Simulation summary

crystal; space group; theory; calculated minimum direct band gap [eV]
CdSrBiAsO6; R3; SCAN; 2.909